With r2SCAN+U shifted to the HSE06 gap, we obtain for GdMnTeO6 [C2/c] a refractive index (589 nm, 29° from c) of 1.91, a real part of the refractive index at 589 nm with the electric field 31° off the a axis of 2.01 and a refractive index for 589 nm light polarised parallel to the b-axis of 2.09. With r2SCAN+U shifted to the HSE06 gap, we obtain for 12H-Na2Ba6Mn2Ru2O17 a refractive index for 589 nm light polarised normal to the c axis of 2.14 and a n (E ∥ c, λ = 589 nm) of 2.27. With r2SCAN shifted to the HSE06 gap, we obtain for CuInAl4S8 [R3m] a refractive index for 589 nm light polarised normal to the c axis of 2.61 and a n (E ∥ c, λ = 589 nm) of 2.62. Calculations on Fe2ZrF8 [C2/m] with r2SCAN+U shifted to the HSE06 gap yield a refractive index (589 nm, 7° from c) of 1.54, a refractive index nearly perpendicular to (100) at a wavelength of 589 nm of 1.57 and a refractive index for 589 nm light polarised parallel to the b-axis of 1.58. With r2SCAN shifted to the HSE06 gap+SOC, we obtain for YBiO3 [#62] an index of refraction along a at a wavelength of 589 nm of 2.31, a refractive index for 589 nm light polarised parallel to the b-axis of 2.36 and a n (E ∥ c, λ = 589 nm) of 2.41. With r2SCAN shifted to the HSE06 gap, we obtain for Cs2NaAu3F12 [#148] a refractive index for 589 nm light polarised normal to the c axis of 1.58 and a n (E ∥ c, λ = 589 nm) of 1.67. With r2SCAN shifted to the HSE06 gap, we obtain for Mg3Cd(CO3)4 [#155] a refractive index for 589 nm light polarised normal to the c axis of 1.74 and a n (E ∥ c, λ = 589 nm) of 1.54. With r2SCAN shifted to the HSE06 gap, we obtain for K4CdPd3O8 [C2/m] a refractive index at 589 nm normal to the ab plane of 2.18, a refractive index for 589 nm light polarised parallel to the b-axis of 2.65 and an index of refraction along a at a wavelength of 589 nm of 2.95. Calculations on C10H18N4O4S3 [#2] with r2SCAN+rVV10 shifted to the HSE06 gap yield a real part of the refractive index at 589 nm with the electric field 39° off the a axis of 1.67, a refractive index n for 589 nm light polarised nearly perpendicular to (010) of 1.72 and a refractive index (589 nm, 28° from c) of 1.81. With r2SCAN shifted to the HSE06 gap, we obtain for KCuPdS5 [P21/m] a refractive index (589 nm, 14° from c) of 3.31, a refractive index for 589 nm light polarised parallel to the b-axis of 3.99 and a real part of the refractive index at 589 nm with the electric field 27° off the a axis of 4.54. Calculations on LiLuTeS [#156] with r2SCAN shifted to the HSE06 gap+SOC yield a refractive index for 589 nm light polarised normal to the c axis of 2.67 and a n (E ∥ c, λ = 589 nm) of 2.39. Calculations on C6H2Cl3OTl [#15] with r2SCAN+rVV10 shifted to the HSE06 gap yield a refractive index for 589 nm light polarised parallel to the b-axis of 1.84, a 589 nm index of refraction with vibration direction nearly normal to (001) of 2.10 and a real part of the refractive index at 589 nm with the electric field 9° off the a axis of 2.21. Calculations on Li2PaNpO6 [#148] with r2SCAN shifted to the HSE06 gap yield a refractive index for 589 nm light polarised normal to the c axis of 2.08 and a n (E ∥ c, λ = 589 nm) of 2.11. With r2SCAN shifted to the HSE06 gap, we obtain for Li7P3S11 [#2] a real part of the refractive index at 589 nm with the electric field 31° off the a axis of 2.15, a n (λ = 589 nm, E at 43° to b) of 2.15 and a refractive index (589 nm, 12° from c) of 2.19. With r2SCAN+rVV10 shifted to the HSE06 gap, we obtain for TaIrS4 [#31] an index of refraction along a at a wavelength of 589 nm of 2.77, a refractive index for 589 nm light polarised parallel to the b-axis of 3.75 and a n (E ∥ c, λ = 589 nm) of 3.02. With r2SCAN+U shifted to the HSE06 gap, we obtain for Ba2GaMoO6 [#139] a refractive index for 589 nm light polarised normal to the c axis of 2.30 and a n (E ∥ c, λ = 589 nm) of 2.41.